{"compound": "copper dialuminide", "space_group": "I4/mcm", "system": "substrate-free layer, 0.99 nm thick, parallel to the (110) plane, 9-atomic-layer slab with two Al-terminated surfaces, each cleaved 1.35 Å above the underlying Al layer, top side carrying an ordered Cl adlayer of 4.9 × 10¹⁴ atoms/cm²", "method": "DFT-r2SCAN", "vertical distance of chlorine above the slab's uppermost atom [Å]": 1.80, "d_min(Cl_ads–Al) [Å]": 2.34}
{"compound": "nickel monosilicide", "space_group": "Pnma", "system": "substrate-free layer, 1.28 nm thick, parallel to the (100) plane, slab of 20 atomic layers cleaved to leave Si 0.87 Å above the underlying Ni plane on each face, upper face carrying an ordered array of 5.4 Cl adatoms per nm²", "method": "DFT-r2SCAN", "vertical distance of chlorine above the slab's uppermost atom [Å]": 1.50, "d_min(Cl_ads–Si) [Å]": 2.13, "d_min(Cl_ads–Ni) [Å]": 2.40}